Computed values

Formula; Symmetry; Case; Theory; Result
B₃Al₂Sb₅; Imm2, no. 44; -; SevenNet-0 (machine-learned potential); lowest zone-centre optic mode frequency (negative when imaginary) 53.96 cm⁻¹
Ag₃Sn; Pm3̄m, no. 221; using the Pt₃Sn cell parameters; PBE; lowest zone-centre optic mode frequency (negative when imaginary) 118.2 cm⁻¹
CsCdI₂Br; Pmmm, no. 47; -; PBEsol+D3; lowest zone-centre optic mode frequency (negative when imaginary) 26.85 cm⁻¹
Ge₃Si₃N₈; P6̄, no. 174; uniaxially strained by +1% along [0001], zero transverse strain; PBEsol; "lowest zone-centre optic mode frequency (negative when imaginary) 135.7 cm⁻¹; mean electronic dielectric constant ε∞ 4.755"